Calculated properties

An O atom (neighbours Ga at 1.84 Å (which has 4 O), Ga at 1.85 Å (4 O), In at 2.15 Å (6 O)) in a-InGaZnO4 model prepared by cooling at 3 K/ps (sample 2, generated by quenching, no defect introduced, smeared by 1 eV, energy axis anchored to the peak position measured for ZnO) was studied in r2SCAN with a full core hole (remark: such values missed their lab check; a learned potential made the glass), where its onset of the O K-edge absorption (where the cross-section reaches 0.25 Mb) equals 532.48 eV, its centroid of the O K-edge absorption (over 528 to 548 eV) equals 538.88 eV, its peak energy of the O K-edge absorption (1st of 3 peaks) equals 533.8 eV, its peak energy of the O K-edge absorption (2nd of 3 peaks) equals 536.3 eV and its peak energy of the O K-edge absorption (3rd of 3 peaks) equals 539.0 eV.